Simulation summary

rhombohedral yttrium oxyfluoride, cadmium atom occupying an yttrium lattice site (CdY)
functional: r2SCAN with HSE06 band edges
remark: the carriers may be the host's own; a charge may not be stable; the host's gap may be too narrow; the carriers probably lie mostly on the host's atoms; this method missed its lab check
(+/0) thermodynamic transition level above the valence band edge: 1.11 eV
(+/0) thermodynamic transition level below the conduction band edge: 5.53 eV

an adatom of Ti on free-standing monolayer SnSe (puckered)
functional: dielectric-dependent range-separated hybrid r2SCAN
remark: the same atoms are lower as another defect; such values missed their lab check
(+/0) thermodynamic transition level above the valence band edge: 1.18 eV
(+/0) thermodynamic transition level below the conduction band edge: 1.01 eV
(+1/0) charge transition level relative to the vacuum level: -3.90 eV
(0/−) thermodynamic transition level above the valence band edge: 1.43 eV
(0/−) thermodynamic transition level below the conduction band edge: 0.76 eV
(0/-1) charge transition level relative to the vacuum level: -3.65 eV

CuAu-ordered GaAlAs2 in P-4m2, Nb on Al's site, an ordered alloy
functional: r2SCAN with HSE06 band edges
remark: less sure for a partly filled d or f shell
(+/0) thermodynamic transition level above the valence band edge: 0.58 eV
(+/0) thermodynamic transition level below the conduction band edge: 1.27 eV

θ-aluminum oxide in C2/m, oxygen-site vacancy (VO), O site surrounded by 3 Al atoms averaging 1.83 Å away, m_tot(q = +1) = 1 μB, m_tot(q = 0) = 0 μB, q = 0 not in its ground-state configuration
functional: DD-r2SCAN
remark: one charge is never the lowest (negative U)
(+/0) thermodynamic transition level above the valence band edge: 4.66 eV
(+/0) thermodynamic transition level below the conduction band edge: 3.99 eV

B20 ruthenium monosilicide, gold interstitial (Au_i)
functional: r2SCAN with HSE06 band edges
remark: an unsure finite-size correction; a lower state may be missing; spin-orbit coupling matters here, and is left out; less sure for a partly filled d or f shell; a charge may not be stable; this method missed its lab check
(+/0) thermodynamic transition level above the valence band edge: 0.38 eV
(+/0) thermodynamic transition level below the conduction band edge: 0.36 eV
(0/−) thermodynamic transition level above the valence band edge: 0.48 eV
(0/−) thermodynamic transition level below the conduction band edge: 0.26 eV

4H-silicon carbide in P63mc, defect pair of a fluorine interstitial and a scandium atom occupying a silicon lattice site (F_i–Sc_Si), lowest-energy configuration for each charge state
functional: DFT (r2SCAN)
remark: not checked against measurements
(0/2−) thermodynamic transition level above the valence band edge: 1.15 eV
rate of change with pressure of ET − EV for the (0/-2) level: -6 meV/GPa
pressure coefficient of the depth of the (0/-2) charge transition level below the conduction band edge: 8 meV/GPa

sinoite (disilicon dinitride oxide), defect pair of a phosphorus atom occupying a silicon lattice site and an aluminum atom occupying a silicon lattice site (PSi–AlSi), lowest-energy configuration for each charge state
functional: DD-r2SCAN
remark: the pair may not be bound; not checked against measurements
(0/2−) thermodynamic transition level above the valence band edge: 6.40 eV
rate of change with pressure of ET − EV for the (0/-2) level: 47 meV/GPa
pressure coefficient of the depth of the (0/-2) charge transition level below the conduction band edge: 17 meV/GPa

hexagonal lanthana, cobalt atom occupying a lanthanum lattice site (CoLa), net magnetization 2 μB (q = -2), 1 μB (q = -3)
functional: hybrid DFT (HSE06)
remark: it has rearranged away from the named sites; the host itself traps this carrier about as well
(2−/3−) thermodynamic transition level above the valence band edge: 4.93 eV
(2−/3−) thermodynamic transition level below the conduction band edge: 0.31 eV

zinc-blende InP in F-43m, Nb on In's site, net spin 1 μB at charge +1 and 2 μB at charge 0
functional: DFT (r2SCAN)
remark: this method missed its lab check
(+/0) thermodynamic transition level above the valence band edge: 0.46 eV
(+/0) thermodynamic transition level below the conduction band edge: 0.57 eV

Al8SbAs7 in F-43m, interstitial Li, an ordered alloy
functional: r2SCAN with HSE06 band edges + a hydrogenic model with r2SCAN's band mass
remark: a lower state may be missing
(+/0) thermodynamic transition level above the valence band edge: 1.62 eV
(+/0) thermodynamic transition level below the conduction band edge: 0.03 eV

Al2SbAs in P-4m2, Ge on As's site, an ordered alloy
functional: DD-RSH-CAM
remark: spin-orbit coupling matters here, and is left out; may be too deep; this method missed its lab check
(0/−) thermodynamic transition level above the valence band edge: 0.28 eV
(0/−) thermodynamic transition level below the conduction band edge: 1.14 eV

ordered Hf0.5Zr0.5O2 in Pc, sulfur atom occupying an oxygen lattice site (SO), O position, neighbour shell 2 Hf + 1 Zr averaging 2.11 Å, spin moment 1 μB at q = +1, 0 μB at q = 0
functional: DFT (r2SCAN)
remark: one charge is never the lowest (negative U); this method missed its lab check
(+/0) thermodynamic transition level above the valence band edge: 0.88 eV
(+/0) thermodynamic transition level below the conduction band edge: 3.59 eV